When BiScBr₆ in #5 is calculated with r²SCAN+rVV10, the electron mass (at 11° from [10−1]) is 9.6 m_e, the electron mass (at 13° from [101]) is 12 m_e and the electron mass (along b) is 22 m_e.

We ran DFT (r2SCAN) on SrPt2Al4 in Pnma and found that its mean Bader charge (Sr) is 1.26 e, its mean Bader charge (Pt) is -3.58 e and its mean Bader charge (Al) is 1.48 e.

We ran DFT (r2SCAN) on LaPt₂Sb₂ in #11 and found that its absorption of a small sphere in water (400 to 700 nm) is 16 μm²/μm³ and its absorption of a small sphere in water (700 to 1350 nm) is 7.4 μm²/μm³.

We ran r²SCAN+U on CuCrIrO₆ in #9 and found that its electrons per atom (filled shells, O 2p) is 4.8 and its band centre from the valence band top (filled shells, O 2p) is -3.82 eV.

We ran hybrid DFT (HSE06) on Rb2AuH in Cmcm and found that its theoretical band gap is 0.57 eV.

We ran DFT (r2SCAN) on Ca₂Pd₅Ge₂ in #123 and found that its plasma frequency is 4.35 eV, its rms Fermi velocity is 5.00 ×10⁵ m/s, its resistivity times mean free path is 15.0 ×10⁻¹⁶ Ω m², its lowest plasma frequency is 4.28 eV, its highest plasma frequency is 4.48 eV and its resistivity times mean free path along best axis is 14.8 ×10⁻¹⁶ Ω m².

When HfRh₈Sb₂ in #71 is calculated with DFT (r2SCAN), the nearest neighbours (Rh–Sb) is 2.65 Å, the nearest neighbours (Rh–Rh) is 2.70 Å and the nearest neighbours (Hf–Rh) is 2.74 Å.

When FePtGaO₆ in #163 is calculated with hybrid DFT (HSE06), the theoretical least direct gap is 0.61 eV.

When zinc-blende mercuric selenide is calculated with r²SCAN+rVV10, the bulk over shear modulus is 4.25, the longitudinal sound speed is 2.96 km/s, the transverse sound speed is 1.25 km/s, the mean sound speed is 1.42 km/s, the Debye temperature is 137 K and the minimum lattice thermal conductivity is 0.32 W/(m K). When it is measured, the Debye temperature is 151 K.

We ran r²SCAN+rVV10 on Ni5GaSe2 in I4/mmm and found that its elastic constant (C11) is 162 GPa, its elastic constant (C12) is 33.8 GPa, its elastic constant (C13) is 32.3 GPa, its elastic constant (C33) is 61.3 GPa, its elastic constant (C44) is 23.3 GPa and its elastic constant (C66) is 77.5 GPa.

When Sc₂IrO₆ in #136 is calculated with DFT (r2SCAN), the bulk modulus is 195 GPa.

When Ca₂IrPtAl₄ in #38 is calculated with DFT (r2SCAN), the width of hyperbolic range is 0.00 eV and the mean interband ε2 from 800 to 2500 nm is 28.

When Rb₃Ce₂AcSe₆ in #12 is calculated with r²SCAN+rVV10, the largest spin moment within a sphere is 1.02 μB.

When Cs₂LiAsBr₆ in #225 is calculated with r²SCAN+rVV10 shifted to the HSE06 gap, the refractive index at long wavelengths is 2.12, the electronic permittivity is 4.51, the refractive index at 589 nm is 2.26, the Abbe number is 10, the onset of direct absorption at 1 per μm is 3.46 eV and the theoretical onset above band gap is 0.46 eV.

We ran r²SCAN + spin-orbit coupling on K₂AgZnBr₅ in #36 and found that its valence spin splitting is 2 meV, its valence spin splitting coefficient α is 0.05 eV Å, its conduction spin splitting is 0.00 meV and its conduction spin splitting coefficient α is 0.08 eV Å.

When VSb₃(PO₄)₆ in #146 is calculated with r²SCAN+U, the formation energy is -2.22 eV/atom.